Simulation summary

InGaZnO$_4$ (amorphous, quench rate = 270 K/ps), O atom (bonded to 1 In, 1 Ga and 2 Zn; 3.92 Å from the defect) at an O vacancy holding one H (charge +1; as H on metal; the missing O was bonded to 2 In, 1 Ga and 1 Zn; nearest metals In at 2.0 Å, Zn at 2.2 Å, In at 2.8 Å, Ga at 3.3 Å and Ga at 3.5 Å)
functional: HSE06 on r2SCAN geometries
remark: such values missed their lab check; a learned potential made the glass; includes a lasting rearrangement of the glass
C_Q(¹⁷O): 4.02 MHz